With PBEsol+DMFT, we obtain for Br2 Hg1 Mn1 [C2/m] (lattice parameters set to MnHgCl2 values) a computed band gap of 1.8 eV.
Calculations on C3 Ge4 Si6 Sn1 [Cm] with DFT-PBEsol yield a lattice constant a of 10.95 Å, a lattice constant b of 3.164 Å, a lattice constant c of 13.05 Å, a density of 4.528 g/cm³, a mean distance to the nearest neighbour of 2.137 Å and a β of the conventional cell of 95.41 °.
With DFT-r2SCAN, we obtain for TiAl3Cu12 [Fmm2] (-0.5% uniaxial strain along [100]) a volume of 12 Å³/atom.
With DFT (LDA), we obtain for Ag2 Al6 Mo1 Ni1 [Amm2] (under 6 GPa pressure) a density of states within about 0.2 eV of the Fermi level of 0.324 states/eV per atom.
With DFT-PBEsol, we obtain for B1 Mg2 N3 Zn1 [P6_3/mmc] (remark: doubtful) a static dielectric constant of 9.
Calculations on La2Au6Si [P-3m1] with HISS (remark: without LO-TO splitting) yield a highest zone-center phonon frequency of 215 cm-1.
With DFT-r2SCAN, we obtain for Cu1 Mn1 Pt12 Ta2 [I4/mmm] a computed band gap of 0.0 eV.
With MACE-MPA-0 (machine-learned potential), we obtain for RuAl5 [P-3m1] a formation energy of -0.2 eV/atom.
With DFT-HSE06, we obtain for CdTiGa2 [P4/mmm] an elastic Debye temperature of 349.7 K.
With r²SCAN+D3(BJ), we obtain for Nb1 Pt3 Se6 Te2 [P3m1] a volume of 23 Å³/atom.
With PET-OMat-S (machine-learned potential), we obtain for Ir1 Mo1 Sc1 Ta1 [F-43m] (remark: without LO-TO splitting) a highest zone-center phonon frequency of 264 cm-1.
Calculations on Ag1 Fe1 Zn2 [P4/mmm] with DFT-PBEsol yield an orbital moment of the most magnetic element of 0.061 μB.
Calculations on Ge1 Mn2 Rh3 [P-3m1] with rVV10 yield an orbital moment of the most magnetic element of 0.027 μB, a Poisson's ratio (Hill average) of 0.304, a longitudinal speed of sound in a polycrystal of 5.567 km/s, a transverse speed of sound in a polycrystal of 2.951 km/s and an elastic Debye temperature of 404.7 K.
With DFT-PBEsol, we obtain for Nb1 O6 Sr2 Ti1 [Fm-3m] a Poisson's ratio (Hill average) of 0.263, a longitudinal speed of sound in a polycrystal of 7.660 km/s, a transverse speed of sound in a polycrystal of 4.343 km/s and an elastic Debye temperature of 621.1 K.
With DFT-PBEsol, we obtain for F6 Ir1 Y1 [R-3] a bulk modulus of 7 GPa.
Calculations on Fe1 O4 Si4 [Cmmm] with DFT-HSE06 yield a computed band gap of 0.0 eV.
With HISS, we obtain for Co1 Gd1 Pb5 [P4/mmm] (+1% isotropic strain within the (001) plane) a density of states within about 0.2 eV of the Fermi level of 0.403 states/eV per atom, a spin polarisation near the Fermi level of 3.38 % and a largest spin moment on one atom of 7.198 μB.
Calculations on Al1 Cu2 Ga1 Y1 [I4mm] (under 15 GPa pressure) with DFT-r2SCAN yield a volume of 15 Å³/atom.
With DFT-PBEsol, we obtain for Ba2MgSO6 [Fm-3m] a Poisson's ratio (Hill average) of 0.265, a longitudinal speed of sound in a polycrystal of 6.301 km/s, a transverse speed of sound in a polycrystal of 3.563 km/s and an elastic Debye temperature of 519.2 K.
Calculations on Mo1 Pt1 Si1 [Cmmm] with HISS+SOC yield a volume of 14 Å³/atom.
Calculations on Ir2 La1 Y1 Zn1 [Pmmn] with DFT-r2SCAN yield a lattice constant a of 5.902 Å, a lattice constant b of 8.470 Å, a lattice constant c of 8.401 Å, a density of 10.72 g/cm³, a mean distance to the nearest neighbour of 2.735 Å and a shortest distance from Ir to its first shell of neighbours of 2.553 Å.
Calculations on C1 N1 Nb1 W1 [P3m1] with WC yield a density of states within about 0.2 eV of the Fermi level of 0.453 states/eV per atom.
Calculations on B2 Pb1 S6 Sr1 [R-3] with LAK yield a computed smallest direct gap of 0.771 eV.
Calculations on Cu2NiSn [R3m] (at 2.5 GPa) with DFT-PBEsol yield a density of states within about 0.2 eV of the Fermi level of 0.408 states/eV per atom.